DFT results

Q: What does LDA give for sulvanite Cu3VS4 in P-43m?
A: The E_f is -0.70 eV per atom.

Q: What does PBE give for the (110) facet of tetragonal NiAu in P4/mmm, #123 (10.4-Å-thick slab)?
A: The net spin moment is 0.19 Bohr magnetons per atom.

Task: estimate the HSE06 result for the (110) surface of rock-salt BaS in Fm-3m (11.2 Å film).
Answer: EA 1.78 eV
As measured, BaS (cubic, Fm-3m) has an electron affinity of 0.84 eV (800 K).

Q: What does LAK give for the (010) facet of marcasite-type OsP2 in Pnnm, #58 (14.7-Å-thick slab) (remark: doubtful: it includes the strain energy of another functional's geometry)?
A: The surface energy γ is 1.67 J/m2.